DFT results

cobalt nickel arsenide (CoNi14As) (space group Amm2, #38); r²SCAN; states at the Fermi level per eV per atom of its element (Co 3d) 1.00; states at the Fermi level per eV per atom of its element (Ni 3d) 1.04; states at the Fermi level per eV per atom of its element (As 4s) 0.070; states at the Fermi level per eV per atom of its element (As 4p) 0.28
As3La8Se4Te (space group R-3m, #166); r²SCAN+rVV10; states at the Fermi level per eV per atom of its element (Se 4p) 0.049
CuLaNO (space group P4/nmm, #129); r²SCAN; states at the Fermi level per eV per atom of its element (La 5d) 0.056; states at the Fermi level per eV per atom of its element (La 4f) 0.013; states at the Fermi level per eV per atom of its element (Cu 3d) 0.15; states at the Fermi level per eV per atom of its element (O 2p) 0.009; states at the Fermi level per eV per atom of its element (N 2p) 0.22
CaIn12Sn6 (space group R-3); r²SCAN; states at the Fermi level per eV per atom of its element (Ca 3d) 0.43; states at the Fermi level per eV per atom of its element (In 5s) 0.11; states at the Fermi level per eV per atom of its element (In 5p) 0.32; states at the Fermi level per eV per atom of its element (Sn 5s) 0.084; states at the Fermi level per eV per atom of its element (Sn 5p) 0.39
ZrIr2In7 (space group I4/mmm); r²SCAN; states at the Fermi level per eV per atom of its element (Zr 4d) 0.59; states at the Fermi level per eV per atom of its element (Ir 5d) 0.41; states at the Fermi level per eV per atom of its element (In 5s) 0.028; states at the Fermi level per eV per atom of its element (In 5p) 0.18
lanthanum iron boride (La2Fe3B5) (space group C2, #5); r²SCAN; states at the Fermi level per eV per atom of its element (La 5d) 0.43; states at the Fermi level per eV per atom of its element (La 4f) 0.054; states at the Fermi level per eV per atom of its element (Fe 3d) 0.69; states at the Fermi level per eV per atom of its element (B 2p) 0.12
Cl6NaO2W2 (space group Imm2, #44); r²SCAN+U+rVV10; states at the Fermi level per eV per atom of its element (W 5d) 0.26; states at the Fermi level per eV per atom of its element (O 2p) 0.067; states at the Fermi level per eV per atom of its element (Cl 3p) 0.021
MgAg2Zn2 (space group C2/m); r²SCAN; states at the Fermi level per eV per atom of its element (Ag 4d) 0.030; states at the Fermi level per eV per atom of its element (Zn 3d) 0.004
thallium calcium chloride (Tl5Ca3Cl12) (space group P-62m, #189); r²SCAN+rVV10; states at the Fermi level per eV per atom of its element (Tl 6s) 0.43; states at the Fermi level per eV per atom of its element (Tl 6p) 0.018; states at the Fermi level per eV per atom of its element (Ca 3d) 0.028; states at the Fermi level per eV per atom of its element (Cl 3p) 0.24
zirconium iridium silicide (Zr3Ir7Si4) (space group C2/m, #12); r²SCAN; states at the Fermi level per eV per atom of its element (Zr 4d) 0.53; states at the Fermi level per eV per atom of its element (Ir 5d) 0.35; states at the Fermi level per eV per atom of its element (Si 3p) 0.16
intermetallic Zr2Rh3In (space group P-3m1, #164); r²SCAN; states at the Fermi level per eV per atom of its element (Zr 4d) 0.63; states at the Fermi level per eV per atom of its element (Rh 4d) 0.90; states at the Fermi level per eV per atom of its element (In 5s) 0.043; states at the Fermi level per eV per atom of its element (In 5p) 0.49
intermetallic PrMg12 (space group I4/mmm, #139); r²SCAN; states at the Fermi level per eV per atom of its element (Pr 5d) 1.16
AsSY2 (space group R-3m, #166); r²SCAN; states at the Fermi level per eV per atom of its element (Y 4d) 0.50; states at the Fermi level per eV per atom of its element (As 4s) 0.003; states at the Fermi level per eV per atom of its element (As 4p) 0.079; states at the Fermi level per eV per atom of its element (S 3p) 0.062
intermetallic LaGa2 (space group I41/amd, #141); r²SCAN; states at the Fermi level per eV per atom of its element (La 5d) 0.95; states at the Fermi level per eV per atom of its element (La 4f) 0.074; states at the Fermi level per eV per atom of its element (Ga 4s) 0.013; states at the Fermi level per eV per atom of its element (Ga 4p) 0.32
nickel palladium nitride (Ni4PdN) (space group C2/c, #15); r²SCAN; states at the Fermi level per eV per atom of its element (Ni 3d) 0.84; states at the Fermi level per eV per atom of its element (Pd 4d) 0.89; states at the Fermi level per eV per atom of its element (N 2p) 0.28
intermetallic CrMn5Fe2 (space group I4/mmm, #139); r²SCAN; states at the Fermi level per eV per atom of its element (Cr 3d) 0.14; states at the Fermi level per eV per atom of its element (Mn 3d) 0.28; states at the Fermi level per eV per atom of its element (Fe 3d) 0.41
Ti3CuAl2C (space group Fd-3m); r²SCAN; states at the Fermi level per eV per atom of its element (Ti 3d) 0.88; states at the Fermi level per eV per atom of its element (Cu 3d) 0.069; states at the Fermi level per eV per atom of its element (Al 3p) 0.14; states at the Fermi level per eV per atom of its element (C 2p) 0.055
intermetallic YZnGa3 (space group C2, #5); r²SCAN; states at the Fermi level per eV per atom of its element (Y 4d) 0.44; states at the Fermi level per eV per atom of its element (Zn 3d) 0.010; states at the Fermi level per eV per atom of its element (Ga 4s) 0.058; states at the Fermi level per eV per atom of its element (Ga 4p) 0.11
intermetallic Ti2RhAu (space group P4/mmm, #123); r²SCAN; states at the Fermi level per eV per atom of its element (Ti 3d) 0.96; states at the Fermi level per eV per atom of its element (Rh 4d) 0.38; states at the Fermi level per eV per atom of its element (Au 5d) 0.14
intermetallic Mg2Ag4Ga (space group P1, #1); r²SCAN; states at the Fermi level per eV per atom of its element (Ag 4d) 0.039; states at the Fermi level per eV per atom of its element (Ga 4s) 0.085; states at the Fermi level per eV per atom of its element (Ga 4p) 0.53
strontium copper germanide (SrCu9Ge4) (space group I4/mcm, #140); r²SCAN; states at the Fermi level per eV per atom of its element (Sr 4d) 0.29; states at the Fermi level per eV per atom of its element (Cu 3d) 0.061; states at the Fermi level per eV per atom of its element (Ge 4s) 0.028; states at the Fermi level per eV per atom of its element (Ge 4p) 0.23
titanium niobium oxide (Ti15NbO32) (space group P-4m2, #115); r²SCAN+U; states at the Fermi level per eV per atom of its element (Ti 3d) 0.27; states at the Fermi level per eV per atom of its element (Nb 4d) 0.29; states at the Fermi level per eV per atom of its element (O 2p) 0.008
calcium magnesium palladium germanide (Ca2MgPd3Ge4) (space group P-4m2, #115); r²SCAN; states at the Fermi level per eV per atom of its element (Ca 3d) 0.32; states at the Fermi level per eV per atom of its element (Pd 4d) 0.30; states at the Fermi level per eV per atom of its element (Ge 4s) 0.067; states at the Fermi level per eV per atom of its element (Ge 4p) 0.59
intermetallic Sr3AlSn2 (space group Pnma, #62); r²SCAN; states at the Fermi level per eV per atom of its element (Sr 4d) 0.16; states at the Fermi level per eV per atom of its element (Al 3p) 0.13; states at the Fermi level per eV per atom of its element (Sn 5s) 0.009; states at the Fermi level per eV per atom of its element (Sn 5p) 0.19